With r²SCAN+D4, we obtain for the (11-20) surface of Cd2HgZn2Se5 (R3m) (4.2 Å film) an electron affinity of 3.75 eV.
With vdW-DF2, we obtain for a neutral Ti vacancy in Hf2TiSi2 (P4/mbm) (30-atom cell, from the pure elements) (remark: doubtful: it includes the strain energy of another functional's geometry) a formation energy of 2.23 eV.
Calculations on BaCa₂Mg (P4mm) with PET-OMat-S (machine-learned potential) yield an elastic constant C44 of 13.75 GPa, a Poisson's ratio (Hill average) of 0.290, a longitudinal speed of sound in a polycrystal of 3.251 km/s, a transverse speed of sound in a polycrystal of 1.769 km/s and an elastic Debye temperature of 169.3 K.
Calculations on CsAgAu₂Se₂ (C2/m) with HSE06 yield a calculated widest gap near the Fermi level of 2.337 eV and a calculated gap between filled and empty levels of 2.337 eV.